DFT results

According to the Bethe-Salpeter equation (on r2SCAN's bands), ordered K0.5Li0.5Br (space group Fd-3m, #227) has a lowest singlet exciton binding energy from the Bethe–Salpeter equation of 0.703 eV, an energy offset ΔE of the lowest optically bright exciton from the lowest singlet state of 0.000 meV, an energy spacing from the lowest singlet exciton (S_1) to the first nondark one of 0.000 meV, a total oscillator strength density of the lowest-lying bright exciton of 9.29 per nm³, an oscillator strength f of the lowest-energy bright exciton, maximized over light polarization of 9.3 per nm³ and a ΔE_ST of 116.5 meV.

At the r2SCAN, Reuss's bound at 300 K level, BaBiO2I (space group Cmcm) shows a r2SCAN Reuss-averaged bulk modulus at 300 K of 31 GPa.